Task: estimate the optB88-vdW result for TaB [Cmcm] (+0.75% uniaxial strain parallel to [001]).
Answer: electronic DOS in a window of about ±0.2 eV centered on the Fermi energy 0.215 states/eV per atom, mean Fermi velocity ⟨vF⟩ 6.314 10⁵ m/s, total energy per atom referenced to zero strain 0.832 meV per atom and applied uniaxial stress (σ > 0 for tension) 3.325 GPa

Q: What does AK13 give for AuInS2 [R-3m]?
A: The calculated minimum vertical band gap is 1.974 eV.